{"compound": "bare W(110)", "system": "reaction [C5H14NSi]* + Mo(NMe2)4 → NMe2* + [C5H14NSi]Mo(NMe2)3* (Mo(NMe2)4 = tetrakis(dimethylamido)molybdenum) at a full inhibitor layer of (dimethylamino)trimethylsilane (bound by SiMe3(NMe2) → SiC5H14N* + ½ H2; 2.0 per nm²), 1.48 nm² cell", "method": "optB88-vdW//r²SCAN+rVV10", "remark": "not checked against measurements", "ETS − E(separated reactants) [eV]": 1.92, "energy barrier with respect to the adsorbed state [eV]": 2.73, "adsorbed-product state energy with respect to the isolated reactants [eV]": 0.21}